Simulation summary

TaCu [P-6m2, no. 187], (11-20) surface, 8.4 Å thick film / PBE / surface energy σ: 1.97 J m⁻²
CsRbPdBrCl5 [Imm2, no. 44] / LDA (remark: doubtful: it includes the strain energy of another functional's geometry) / heat of formation: -1.49 eV atom⁻¹
RhCu [P-6m2], (11-20) surface, 8.0 Å film / PBE (remark: doubtful) / spin polarisation in the vicinity of the Fermi level: -5.27 %
SrNbRu2Si2 [P4mm, no. 99], Bi substituting for Si (Bi_Si) (site 2 of 2), 25% Bi substitution / PBE / N(E) within ~0.4 eV of E_F: 0.593 states/eV per atom
Hf4NbN5 [R-3m, no. 166] / PET-OMAD-S (machine-learned potential) / Voigt–Reuss–Hill shear modulus: 155.7 GPa / VRH Young's modulus: 388.2 GPa / single-crystal elastic constant C11: 447.8 GPa / single-crystal elastic constant C12: 134.1 GPa / single-crystal elastic constant C13: 182.8 GPa / single-crystal elastic constant C33: 402.3 GPa
Y2Ga2AlInN6 [P1] / PBE / D_calc: 5.341 g/cm3 / mean nearest-neighbor separation: 2.008 angstrom / cell parameter a: 5.377 angstrom / lattice constant b: 6.004 angstrom / unit-cell edge length c: 6.020 angstrom / mean Al–neighbor distance (4 nearest neighbors): 1.927 angstrom
LiPt [P-6m2], (11-20) surface, 8.3 Å film / PBEsol / work function φ: 3.88 eV
GaAlSe3 [Cm, no. 8] / PET-MAD-S 1.6+D3(BJ) (machine-learned potential) / Voigt–Reuss–Hill shear modulus: 26.97 GPa / VRH Young's modulus: 70.24 GPa / Poisson's ratio (Hill): 0.302 / speed of sound (longitudinal, polycrystalline): 4.363 km/s / transverse wave speed c_T in a polycrystalline solid: 2.322 km/s / Debye temperature Θ_D from the average sound velocity: 275.1 K